Computed values

Al(C2H5)I2_ads → Al(C2H5)I_ads + I_ads on aluminum-terminated theta-phase CuAl2(001) was studied in optB88-vdW//rev-vdW-DF2 (remark: this method puts whole depositions too far uphill), where its surface reaction energy ΔE, each adsorbate in its own cell equals 0.09 eV. Within RPBE//rev-vdW-DF2, SiCl2OCH3* → SiClOCH3* + Cl* on the Si-terminated TaSi2(10-12) surface (remark: not checked against measurements) is found to have a surface reaction energy ΔE, each adsorbate in its own cell of 0.33 eV.